4H-silicon carbide, C–C complex (Cᵢ–Cᵢ), 4H polytype, charge +1, spin 1/2, about Cs symmetry, nucleus: C with 1 C at 1.43 Å and 3 Si at 1.83 to 1.86 Å, 2.38 Å from the atom with the most spin; r²SCAN on HSE06 geometries (remark: in a test radical the isotropic part was over 25% off the all-electron value); isotropic ¹³C hyperfine coupling a: 15.5 MHz; axial ¹³C hyperfine coupling b (A∥ = a + 2b): 10.1 MHz